{"formula": "In2Sc2YN5", "sg": "Imm2, no. 44", "case": "+2% biaxial strain in (001), no Poisson relaxation", "xc": "optB88-vdW", "calculated bandgap energy [eV]": 1.00}
{"formula": "2H-CuYO2", "sg": "P63/mmc, no. 194", "case": "6 GPa", "xc": "DFT (PBE)", "V/N [Å³ per atom]": 14.9}
{"formula": "Pb2SnS4", "sg": "Ama2", "xc": "GLLB-SC", "calculated lowest direct bandgap [eV]": 3.232}
{"formula": "Fe3Co5", "sg": "Pm", "xc": "EAM (force field)", "remark": "doubtful", "Hill-averaged shear modulus GH [GPa]": 60.89, "Young's modulus (Voigt–Reuss–Hill average) [GPa]": 165.1, "Hill-averaged Poisson ratio": 0.356, "longitudinal wave velocity of the polycrystalline aggregate [km s⁻¹]": 5.661, "transverse wave speed cT in a polycrystalline solid [km s⁻¹]": 2.677, "Debye temperature ΘD from the average sound velocity [K]": 399.7}
{"formula": "SnZrS4", "case": "isolated sheet, in-plane εxx = εyy = -0.5%", "xc": "MACE-MPA-0 (machine-learned potential)", "strain energy per atom [meV per atom]": 0.567, "avg. in-plane σ2D (tension > 0) [N/m]": -0.463}
{"formula": "YScO3", "sg": "R32, no. 155", "xc": "SevenNet-l3i5 (machine-learned potential)", "remark": "without LO-TO splitting", "maximum zone-center phonon frequency (no LO-TO splitting) [cm⁻¹]": 580}
{"formula": "AlGaNSb", "sg": "Pmm2, no. 25", "xc": "SCAN", "Fermi velocity averaged over the Fermi surface [10⁵ m/s]": 7.826}
{"formula": "zinc-blende GaAs", "xc": "LDA (VWN)", "calculated bandgap energy [eV]": 0.00, "observed": "band gap = 1.43 eV (bulk)"}